crystal; space group; system; theory; result
CdInGaSiO6; R3; -; PBEsol; static dielectric constant 14.0
HfTi2GeC4; P3m1; -; PBEsol; bulk modulus 163 GPa
MoSi2-type Au2Al; I4/mmm; +1.6% uniaxial strain along [110]; OFR2; volume 16.2 Å³/atom
In2CF2; P-3m1; -; PBEsol; formation energy -0.78 eV/atom
Cs2ZnCl5; P4/mmm; -; PBEsol; highest zone-centre vibration of the computed cell 243.9 cm⁻¹
MgCd2S3; Immm; -; r²SCAN+rVV10; computed smallest direct gap 1.209 eV
Cd4Zn3S5Te2; R3m; under biaxial strain of -0.5% in the (0001) plane; HISS; "computed smallest direct gap 0.785 eV; energy relative to the unstrained cell 0.435 meV/atom; mean in-plane stress, positive in tension -0.547 GPa"
ZrTaGa; Imma; -; r²SCAN+SOC; volume 18.8 Å³/atom